Calculated properties

chalcopyrite cadmium silicon diphosphide | an optimally tuned hybrid (PBE-based) | tuned fraction of short-range exact exchange 22.7 % | ⟨r²⟩ − ⟨r⟩² of the Wannier function used for tuning 3.11 Å²
Cd3O2S (space group Cmc21) | an optimally tuned hybrid (PBE-based) | tuned fraction of short-range exact exchange 30.0 % | ⟨r²⟩ − ⟨r⟩² of the Wannier function used for tuning 2.74 Å²
BZO (BaZrO₃) (space group Imma) | an optimally tuned hybrid (PBE-based) | tuned fraction of short-range exact exchange 23.7 % | ⟨r²⟩ − ⟨r⟩² of the Wannier function used for tuning 1.49 Å²
dilithium telluride (Li₂Te) (space group F4̄3m) | an optimally tuned hybrid (PBE-based) | tuned fraction of short-range exact exchange 38.5 % | ⟨r²⟩ − ⟨r⟩² of the Wannier function used for tuning 2.96 Å²
Rb₂PbSnBr₆ (space group Fm3̄m) | an optimally tuned hybrid (PBE-based) | tuned fraction of short-range exact exchange 48.4 % | ⟨r²⟩ − ⟨r⟩² of the Wannier function used for tuning 1.81 Å²
FeOCl-type zirconium nitride iodide | an optimally tuned hybrid (PBE-based) | tuned fraction of short-range exact exchange 42.9 % | ⟨r²⟩ − ⟨r⟩² of the Wannier function used for tuning 2.26 Å²
AlSb (space group F-43m) | an optimally tuned hybrid (PBE-based) | tuned fraction of short-range exact exchange 26.6 % | ⟨r²⟩ − ⟨r⟩² of the Wannier function used for tuning 3.82 Å²
HfNF (space group P2₁/c) | an optimally tuned hybrid (PBE-based) | tuned fraction of short-range exact exchange 20.1 % | ⟨r²⟩ − ⟨r⟩² of the Wannier function used for tuning 1.77 Å²
NaCaBiSe₃ (space group Cm) | an optimally tuned hybrid (PBE-based) | tuned fraction of short-range exact exchange 31.1 % | ⟨r²⟩ − ⟨r⟩² of the Wannier function used for tuning 2.41 Å²
K₂CdCl₂F₂ (space group I4/mmm) | an optimally tuned hybrid (PBE-based) | tuned fraction of short-range exact exchange 48.6 % | ⟨r²⟩ − ⟨r⟩² of the Wannier function used for tuning 1.45 Å²
cadmium aluminum selenide (CdAl₂Se₄) (space group Fd3̄m) | an optimally tuned hybrid (PBE-based) | tuned fraction of short-range exact exchange 33.5 % | ⟨r²⟩ − ⟨r⟩² of the Wannier function used for tuning 2.49 Å²
AuPH₂ (space group P4₂22) | an optimally tuned hybrid (PBE-based) | tuned fraction of short-range exact exchange 32.0 % | ⟨r²⟩ − ⟨r⟩² of the Wannier function used for tuning 1.07 Å²
ZnGaBO₄ (space group I4̄) | an optimally tuned hybrid (PBE-based) | tuned fraction of short-range exact exchange 30.9 % | ⟨r²⟩ − ⟨r⟩² of the Wannier function used for tuning 0.84 Å²
Na₃Cu₃P₂ (space group R3̄m) | an optimally tuned hybrid (PBE-based) | tuned fraction of short-range exact exchange 21.2 % | ⟨r²⟩ − ⟨r⟩² of the Wannier function used for tuning 3.22 Å²
NaAgRe₂O₈ (space group I4̄) | an optimally tuned hybrid (PBE-based) | tuned fraction of short-range exact exchange 41.3 % | ⟨r²⟩ − ⟨r⟩² of the Wannier function used for tuning 0.77 Å²
SbB₅As₄O₂₀ (space group I4̄) | an optimally tuned hybrid (PBE-based) | tuned fraction of short-range exact exchange 30.5 % | ⟨r²⟩ − ⟨r⟩² of the Wannier function used for tuning 1.69 Å²